First-principles data

We ran DFT (r2SCAN) on a Zn atom (bonded to 4 O; 3.37 Å from the defect) at interstitial H (charge -1; as a hydroxyl; nearest metals In at 2.6 Å, Zn at 2.6 Å, Ga at 2.7 Å, In at 2.7 Å and In at 2.7 Å) in amorphous form of InGaZnO4 (remark: such values missed their lab check; a learned potential made the glass; metals trap two of the electrons, and in HSE06 such forms are almost never as stable as charge +1) and found that its quadrupole coupling C_Q of ⁶⁷Zn is -13.2 MHz and its field-gradient asymmetry η is 0.27.